Cu2PtTi (P4mm, tetragonal) by PBEsol -> resistivity times mean free path, ρλ (mean over directions) 9.525 10⁻¹⁶ Ω m², resistivity times mean free path, ρλ (in the basal plane) 8.318 10⁻¹⁶ Ω m², resistivity times mean free path, ρλ (along c) 13.42 10⁻¹⁶ Ω m², Poisson's ratio (Hill average) 0.351, longitudinal speed of sound in a polycrystal 4.760 km/s, transverse speed of sound in a polycrystal 2.283 km/s
Lu2AsTe (R3m) by PBEsol -> resistivity times mean free path, ρλ (mean over directions) 22.64 10⁻¹⁶ Ω m², resistivity times mean free path, ρλ (in the basal plane) 16.86 10⁻¹⁶ Ω m², resistivity times mean free path, ρλ (along c) 71.99 10⁻¹⁶ Ω m², Poisson's ratio (Hill average) 0.238, longitudinal speed of sound in a polycrystal 3.914 km/s, transverse speed of sound in a polycrystal 2.295 km/s
Nb2IrRh (P4/mmm) by PBEsol -> resistivity times mean free path, ρλ (mean over directions) 6.329 10⁻¹⁶ Ω m², resistivity times mean free path, ρλ (in the basal plane) 5.658 10⁻¹⁶ Ω m², resistivity times mean free path, ρλ (along c) 8.297 10⁻¹⁶ Ω m², Poisson's ratio (Hill average) 0.329, longitudinal speed of sound in a polycrystal 5.531 km/s, transverse speed of sound in a polycrystal 2.790 km/s
PdSrTe (P-6m2, hexagonal) by PBEsol -> resistivity times mean free path, ρλ (mean over directions) 76.89 10⁻¹⁶ Ω m², resistivity times mean free path, ρλ (in the basal plane) 77.09 10⁻¹⁶ Ω m², resistivity times mean free path, ρλ (along c) 76.48 10⁻¹⁶ Ω m², Poisson's ratio (Hill average) 0.310, longitudinal speed of sound in a polycrystal 3.750 km/s, transverse speed of sound in a polycrystal 1.967 km/s
MoPt2Cu (P4/mmm) by PBEsol -> resistivity times mean free path, ρλ (mean over directions) 8.998 10⁻¹⁶ Ω m², resistivity times mean free path, ρλ (in the basal plane) 8.434 10⁻¹⁶ Ω m², resistivity times mean free path, ρλ (along c) 10.39 10⁻¹⁶ Ω m², Poisson's ratio (Hill average) 0.293, longitudinal speed of sound in a polycrystal 5.078 km/s, transverse speed of sound in a polycrystal 2.747 km/s
AuHfZnZr (P4mm, tetragonal) by PBEsol -> resistivity times mean free path, ρλ (mean over directions) 14.12 10⁻¹⁶ Ω m², resistivity times mean free path, ρλ (in the basal plane) 12.58 10⁻¹⁶ Ω m², resistivity times mean free path, ρλ (along c) 18.71 10⁻¹⁶ Ω m², Poisson's ratio (Hill average) 0.403, longitudinal speed of sound in a polycrystal 3.740 km/s, transverse speed of sound in a polycrystal 1.505 km/s
AlCuNiZn (P4mm, tetragonal) by PBEsol -> resistivity times mean free path, ρλ (mean over directions) 7.832 10⁻¹⁶ Ω m², resistivity times mean free path, ρλ (in the basal plane) 7.701 10⁻¹⁶ Ω m², resistivity times mean free path, ρλ (along c) 8.108 10⁻¹⁶ Ω m², Poisson's ratio (Hill average) 0.342
HfPtPdCu (I-4m2) by PBEsol -> resistivity times mean free path, ρλ (mean over directions) 13.97 10⁻¹⁶ Ω m², resistivity times mean free path, ρλ (in the basal plane) 18.23 10⁻¹⁶ Ω m², resistivity times mean free path, ρλ (along c) 9.523 10⁻¹⁶ Ω m², Poisson's ratio (Hill average) 0.329, longitudinal speed of sound in a polycrystal 4.553 km/s, transverse speed of sound in a polycrystal 2.298 km/s
GaHf2N (R-3m, rhombohedral) by PBEsol -> resistivity times mean free path, ρλ (mean over directions) 15.99 10⁻¹⁶ Ω m², resistivity times mean free path, ρλ (in the basal plane) 16.08 10⁻¹⁶ Ω m², resistivity times mean free path, ρλ (along c) 15.82 10⁻¹⁶ Ω m², Poisson's ratio (Hill average) 0.268, longitudinal speed of sound in a polycrystal 4.885 km/s, transverse speed of sound in a polycrystal 2.751 km/s
CGaMo2 (P-6m2, hexagonal) by PBEsol -> resistivity times mean free path, ρλ (mean over directions) 10.88 10⁻¹⁶ Ω m², resistivity times mean free path, ρλ (in the basal plane) 8.849 10⁻¹⁶ Ω m², resistivity times mean free path, ρλ (along c) 20.13 10⁻¹⁶ Ω m², Poisson's ratio (Hill average) 0.266, longitudinal speed of sound in a polycrystal 6.745 km/s, transverse speed of sound in a polycrystal 3.809 km/s
AlLaNiZn (R3m, rhombohedral) by PBEsol -> resistivity times mean free path, ρλ (mean over directions) 14.45 10⁻¹⁶ Ω m², resistivity times mean free path, ρλ (in the basal plane) 13.17 10⁻¹⁶ Ω m², resistivity times mean free path, ρλ (along c) 17.92 10⁻¹⁶ Ω m², Poisson's ratio (Hill average) 0.328, longitudinal speed of sound in a polycrystal 4.375 km/s, transverse speed of sound in a polycrystal 2.215 km/s
Ag2AlIn (R3m, rhombohedral) by PBEsol -> resistivity times mean free path, ρλ (mean over directions) 9.998 10⁻¹⁶ Ω m², resistivity times mean free path, ρλ (in the basal plane) 9.503 10⁻¹⁶ Ω m², resistivity times mean free path, ρλ (along c) 11.16 10⁻¹⁶ Ω m², Poisson's ratio (Hill average) 0.375, longitudinal speed of sound in a polycrystal 3.753 km/s, transverse speed of sound in a polycrystal 1.679 km/s
AgNiSc2 (P4/mmm, tetragonal) by PBEsol -> resistivity times mean free path, ρλ (mean over directions) 9.043 10⁻¹⁶ Ω m², resistivity times mean free path, ρλ (in the basal plane) 9.119 10⁻¹⁶ Ω m², resistivity times mean free path, ρλ (along c) 8.896 10⁻¹⁶ Ω m², Poisson's ratio (Hill average) 0.338, longitudinal speed of sound in a polycrystal 4.957 km/s, transverse speed of sound in a polycrystal 2.455 km/s
Al2LaSc (P4/mmm, tetragonal) by PBEsol -> resistivity times mean free path, ρλ (mean over directions) 18.74 10⁻¹⁶ Ω m², resistivity times mean free path, ρλ (in the basal plane) 17.33 10⁻¹⁶ Ω m², resistivity times mean free path, ρλ (along c) 22.37 10⁻¹⁶ Ω m², Poisson's ratio (Hill average) 0.259
AuTa2Zn (P4/mmm, tetragonal) by PBEsol -> resistivity times mean free path, ρλ (mean over directions) 9.574 10⁻¹⁶ Ω m², resistivity times mean free path, ρλ (in the basal plane) 7.504 10⁻¹⁶ Ω m², resistivity times mean free path, ρλ (along c) 21.36 10⁻¹⁶ Ω m², Poisson's ratio (Hill average) 0.319, longitudinal speed of sound in a polycrystal 4.333 km/s, transverse speed of sound in a polycrystal 2.236 km/s
NiPt2Ta (I4/mmm, tetragonal) by PBEsol -> resistivity times mean free path, ρλ (mean over directions) 12.99 10⁻¹⁶ Ω m², resistivity times mean free path, ρλ (in the basal plane) 14.31 10⁻¹⁶ Ω m², resistivity times mean free path, ρλ (along c) 10.97 10⁻¹⁶ Ω m², Poisson's ratio (Hill average) 0.306, longitudinal speed of sound in a polycrystal 4.957 km/s, transverse speed of sound in a polycrystal 2.622 km/s
AuNiPtTa (I-4m2, tetragonal), with the lattice vectors of TaIrPtNi by PBEsol -> resistivity times mean free path, ρλ (mean over directions) 14.51 10⁻¹⁶ Ω m², resistivity times mean free path, ρλ (in the basal plane) 14.19 10⁻¹⁶ Ω m², resistivity times mean free path, ρλ (along c) 15.20 10⁻¹⁶ Ω m²
RuRh3 (I4/mmm) by PBEsol -> resistivity times mean free path, ρλ (mean over directions) 3.891 10⁻¹⁶ Ω m², resistivity times mean free path, ρλ (in the basal plane) 3.764 10⁻¹⁶ Ω m², resistivity times mean free path, ρλ (along c) 4.173 10⁻¹⁶ Ω m², Poisson's ratio (Hill average) 0.243, longitudinal speed of sound in a polycrystal 6.688 km/s, transverse speed of sound in a polycrystal 3.898 km/s
Ge2HfNb (R-3m, rhombohedral) by PBEsol -> resistivity times mean free path, ρλ (mean over directions) 14.67 10⁻¹⁶ Ω m², resistivity times mean free path, ρλ (in the basal plane) 13.70 10⁻¹⁶ Ω m², Poisson's ratio (Hill average) 0.318, longitudinal speed of sound in a polycrystal 4.801 km/s, transverse speed of sound in a polycrystal 2.481 km/s, elastic Debye temperature 313.3 K
InPdSr (P-6m2, hexagonal) by PBEsol -> resistivity times mean free path, ρλ (mean over directions) 12.24 10⁻¹⁶ Ω m², resistivity times mean free path, ρλ (in the basal plane) 11.28 10⁻¹⁶ Ω m², resistivity times mean free path, ρλ (along c) 14.76 10⁻¹⁶ Ω m², Poisson's ratio (Hill average) 0.411
PdSiTi (P-6m2, hexagonal) by PBEsol -> resistivity times mean free path, ρλ (mean over directions) 15.58 10⁻¹⁶ Ω m², resistivity times mean free path, ρλ (in the basal plane) 28.80 10⁻¹⁶ Ω m², resistivity times mean free path, ρλ (along c) 8.125 10⁻¹⁶ Ω m², Poisson's ratio (Hill average) 0.319, longitudinal speed of sound in a polycrystal 6.242 km/s, transverse speed of sound in a polycrystal 3.220 km/s
Pt2SrZr (P4/mmm, tetragonal) by PBEsol -> resistivity times mean free path, ρλ (mean over directions) 14.19 10⁻¹⁶ Ω m², resistivity times mean free path, ρλ (in the basal plane) 13.03 10⁻¹⁶ Ω m², resistivity times mean free path, ρλ (along c) 17.24 10⁻¹⁶ Ω m², Poisson's ratio (Hill average) 0.328, longitudinal speed of sound in a polycrystal 3.654 km/s, transverse speed of sound in a polycrystal 1.849 km/s
AgMgZn2 (I4/mmm, tetragonal) by PBEsol -> resistivity times mean free path, ρλ (mean over directions) 10.99 10⁻¹⁶ Ω m², resistivity times mean free path, ρλ (in the basal plane) 9.900 10⁻¹⁶ Ω m², resistivity times mean free path, ρλ (along c) 14.11 10⁻¹⁶ Ω m², Poisson's ratio (Hill average) 0.343, longitudinal speed of sound in a polycrystal 4.128 km/s, transverse speed of sound in a polycrystal 2.016 km/s
RuTi2Zr (P4mm, tetragonal) by PBEsol -> resistivity times mean free path, ρλ (mean over directions) 8.530 10⁻¹⁶ Ω m², resistivity times mean free path, ρλ (in the basal plane) 7.282 10⁻¹⁶ Ω m², resistivity times mean free path, ρλ (along c) 12.98 10⁻¹⁶ Ω m², Poisson's ratio (Hill average) 0.318, longitudinal speed of sound in a polycrystal 5.594 km/s, transverse speed of sound in a polycrystal 2.891 km/s
TaNbWRu (P4mm) by PBEsol -> resistivity times mean free path, ρλ (mean over directions) 16.02 10⁻¹⁶ Ω m², resistivity times mean free path, ρλ (in the basal plane) 15.44 10⁻¹⁶ Ω m², resistivity times mean free path, ρλ (along c) 17.34 10⁻¹⁶ Ω m², Poisson's ratio (Hill average) 0.327, longitudinal speed of sound in a polycrystal 5.238 km/s, transverse speed of sound in a polycrystal 2.655 km/s
VPdAl2 (P4/mmm) by PBEsol -> resistivity times mean free path, ρλ (mean over directions) 11.52 10⁻¹⁶ Ω m², resistivity times mean free path, ρλ (in the basal plane) 12.45 10⁻¹⁶ Ω m², resistivity times mean free path, ρλ (along c) 10.03 10⁻¹⁶ Ω m², Poisson's ratio (Hill average) 0.311, longitudinal speed of sound in a polycrystal 6.334 km/s, transverse speed of sound in a polycrystal 3.316 km/s
ZrInZn2 (I-4m2) by PBEsol -> resistivity times mean free path, ρλ (mean over directions) 9.126 10⁻¹⁶ Ω m², resistivity times mean free path, ρλ (in the basal plane) 9.934 10⁻¹⁶ Ω m², resistivity times mean free path, ρλ (along c) 7.849 10⁻¹⁶ Ω m², Poisson's ratio (Hill average) 0.370, longitudinal speed of sound in a polycrystal 4.123 km/s, transverse speed of sound in a polycrystal 1.874 km/s
YScZr (I4mm) by PBEsol -> resistivity times mean free path, ρλ (mean over directions) 11.77 10⁻¹⁶ Ω m², resistivity times mean free path, ρλ (in the basal plane) 10.31 10⁻¹⁶ Ω m², resistivity times mean free path, ρλ (along c) 16.41 10⁻¹⁶ Ω m², Poisson's ratio (Hill average) 0.292, longitudinal speed of sound in a polycrystal 4.390 km/s, transverse speed of sound in a polycrystal 2.381 km/s
V2RhC (R3m) by PBEsol -> resistivity times mean free path, ρλ (mean over directions) 10.22 10⁻¹⁶ Ω m², resistivity times mean free path, ρλ (in the basal plane) 8.185 10⁻¹⁶ Ω m², resistivity times mean free path, ρλ (along c) 20.30 10⁻¹⁶ Ω m², Poisson's ratio (Hill average) 0.316, longitudinal speed of sound in a polycrystal 7.106 km/s, transverse speed of sound in a polycrystal 3.684 km/s
CuIr2Ti (I4/mmm, tetragonal) by PBEsol -> resistivity times mean free path, ρλ (mean over directions) 7.807 10⁻¹⁶ Ω m², resistivity times mean free path, ρλ (in the basal plane) 7.770 10⁻¹⁶ Ω m², resistivity times mean free path, ρλ (along c) 7.881 10⁻¹⁶ Ω m², Poisson's ratio (Hill average) 0.323, longitudinal speed of sound in a polycrystal 5.143 km/s, transverse speed of sound in a polycrystal 2.629 km/s
NiRu3 (P-6m2, hexagonal) by PBEsol -> resistivity times mean free path, ρλ (mean over directions) 6.035 10⁻¹⁶ Ω m², resistivity times mean free path, ρλ (in the basal plane) 5.334 10⁻¹⁶ Ω m², resistivity times mean free path, ρλ (along c) 8.184 10⁻¹⁶ Ω m², Poisson's ratio (Hill average) 0.276, longitudinal speed of sound in a polycrystal 6.659 km/s, transverse speed of sound in a polycrystal 3.705 km/s
CuHfPt2 (I4/mmm, tetragonal) by PBEsol -> resistivity times mean free path, ρλ (mean over directions) 13.08 10⁻¹⁶ Ω m², resistivity times mean free path, ρλ (in the basal plane) 17.90 10⁻¹⁶ Ω m², resistivity times mean free path, ρλ (along c) 8.499 10⁻¹⁶ Ω m², Poisson's ratio (Hill average) 0.327, longitudinal speed of sound in a polycrystal 4.431 km/s, transverse speed of sound in a polycrystal 2.246 km/s